Simulation summary

* dissociation H₂SO₄ ⇌ HSO₄⁻ + H⁺ in water, ligand, in any protonation state: sulfate: ωB97M-V/C-PCM//B3LYP-D4 with no outer waters and a literature proton hydration energy (remark: the same calculation in ωB97M-V/SMD missed its lab check) pK_a at 25 °C -9.3
* dissociation C₆H₆O₃ ⇌ C₆H₅O₃⁻ + H⁺ in water, ligand, in any protonation state: maltolate: PBE0-D3(BJ)/SMD//B3LYP-D4 with no outer waters and a literature proton hydration energy (remark: the same calculation in ωB97M-V/SMD missed its lab check; the method's mean absolute error on like measurements is 3.8 log units) pK_a at 25 °C 15.0
* the aqueous equilibrium [Si(C6H6O7)(OH)2(H2O)] ⇌ [Si(C6H6O7)(OH)3]⁻ + H⁺, ligand, in any protonation state: citrate: ωB97M-V/SMD//B3LYP-D4 with 12 explicit outer waters plus a DLPNO-CCSD(T) correction found without them (remark: the same calculation in ωB97M-V/SMD missed its lab check; the method's mean absolute error on like measurements is 1.9 log units) pK_a at 25 °C 5.4
* the aqueous equilibrium [PtCl(OH)3(H2O)2] ⇌ [PtCl(OH)4(H2O)]⁻ + H⁺: ωB97M-V/SMD//B3LYP-D4 with no outer waters and a literature proton hydration energy (remark: this method missed its lab check; the method's mean absolute error on like measurements is 4.1 log units) pK_a at 25 °C 2.7, standard Gibbs free energy of reaction at 25 °C 15.4 kJ/mol
* acid dissociation [FeF₃(H₂O)₃] ⇌ [FeF₃(OH)(H₂O)₂]⁻ + H⁺ in water: PBE0-D3(BJ)/SMD//B3LYP-D4 with 12 explicit outer waters (remark: the same calculation in ωB97M-V/SMD missed its lab check; the method's mean absolute error on like measurements is 2.2 log units) pK_a at 25 °C 4.7
* aqueous deprotonation with ligand loss [Ru(C₄H₄O₆)(H₂O)₄]⁺ → [Ru(C₄H₃O₆)(H₂O)₃] + H₂O + H⁺, ligand, in any protonation state: L-tartrate: r2SCAN-D4/SMD//B3LYP-D4 with 12 explicit outer waters (remark: the same calculation in ωB97M-V/SMD missed its lab check; the method's mean absolute error on like measurements is 2.6 log units) pK_a at 25 °C 2.0
* proton dissociation step [Ni(NH₃)(H₂O)₅]^2+ <=> [Ni(NH₃)(OH)(H₂O)₄]^+ + H^+ in water: ωB97M-V/SMD//B3LYP-D4 with no outer waters and a literature proton hydration energy (remark: this method missed its lab check; the method's mean absolute error on like measurements is 4.1 log units) pK_a at 25 °C 10.8, standard Gibbs free energy of reaction at 25 °C 61.4 kJ/mol
* aqueous equilibrium HBr ⇌ Br⁻ + H⁺: LC-ωPBE-D3(BJ)/SMD//B3LYP-D4 with no outer waters and a literature proton hydration energy (remark: the same calculation in ωB97M-V/SMD missed its lab check; the method's mean absolute error on like measurements is 3.8 log units) pK_a at 25 °C -2.7
* acid dissociation [PtCl₂(OH)₂(H₂O)₂] ⇌ [PtCl₂(OH)₃(H₂O)]⁻ + H⁺ in water: ωB97M-V/SMD//B3LYP-D4 with 12 explicit outer waters (remark: this method missed its lab check; the method's mean absolute error on like measurements is 1.6 log units) pK_a at 25 °C 1.6, standard Gibbs free energy of reaction at 25 °C 9.4 kJ/mol
* proton dissociation step [Co(C₃H₄N₂)(H₂O)₅]^2+ <=> [Co(C₃H₄N₂)(OH)(H₂O)₄]^+ + H^+ in water, ligand, in any protonation state: imidazole: LC-ωPBE-D3(BJ)/SMD//B3LYP-D4 with no outer waters and a literature proton hydration energy (remark: the same calculation in ωB97M-V/SMD missed its lab check; the method's mean absolute error on like measurements is 4.1 log units) pK_a at 25 °C 12.2
* reaction C₂H₄N₃⁺(aq) ⇌ C₂H₃N₃(aq) + H⁺(aq), ligand, in any protonation state: 1,2,3-triazole: PBE0-D3(BJ)/SMD//B3LYP-D4 with 12 explicit outer waters (remark: the method's mean absolute error on like measurements is 1.6 log units) pK_a at 25 °C 0.0
* acid dissociation C₆H₈N₃O₂⁻ ⇌ C₆H₇N₃O₂²⁻ + H⁺ in aqueous solution, ligand, in any protonation state: L-histidinate: ωB97M-V/SMD//B3LYP-D4 with 12 explicit outer waters plus a DLPNO-CCSD(T) correction found without them (remark: the method's mean absolute error on like measurements is 1.0 log units) pK_a at 25 °C 14.2
* the aqueous equilibrium [Ti(C2H4NO2)(OH)3(H2O)] ⇌ [TiO(C2H4NO2)(OH)2(H2O)]⁻ + H⁺, ligand, in any protonation state: glycinate: ωB97M-V/SMD//B3LYP-D4 with 12 explicit outer waters (remark: this method missed its lab check; the method's mean absolute error on like measurements is 1.6 log units) pK_a at 25 °C 7.6, standard Gibbs free energy of reaction at 25 °C 43.5 kJ/mol
* aqueous-phase deprotonation step [MoO₂F₂(H₂O)₂] → [MoO₂F₂(OH)]⁻ + H₂O + H⁺: ωB97M-V/C-PCM//B3LYP-D4 with no outer waters and a literature proton hydration energy (remark: the same calculation in ωB97M-V/SMD missed its lab check) pK_a at 25 °C -0.2
* the aqueous equilibrium [Co(C2H5O7P2)(H2O)4]⁻ ⇌ [Co(C2H4O7P2)(H2O)4]²⁻ + H⁺, ligand, in any protonation state: 1-hydroxyethane-1,1-diphosphonate: ωB97M-V/C-PCM//B3LYP-D4 with no outer waters and a literature proton hydration energy (remark: the same calculation in ωB97M-V/SMD missed its lab check) pK_a at 25 °C 14.0
* the aqueous equilibrium [Bi(NH3)(H2O)7]³⁺ ⇌ [Bi(NH3)(OH)(H2O)5]²⁺ + H2O + H⁺: r2SCAN-D4/SMD//B3LYP-D4 with no outer waters and a literature proton hydration energy (remark: the same calculation in ωB97M-V/SMD missed its lab check; the method's mean absolute error on like measurements is 4.0 log units) pK_a at 25 °C -0.8